Within DFT-r2SCAN, CoRuSc4 (space group I422) is found to have a calculated band gap of 0.00 eV. Within DFT-PBEsol, Ti2BaCaO6 (space group Amm2) (remark: without LO-TO splitting) is found to have a highest Γ-point phonon frequency of 788 cm⁻¹.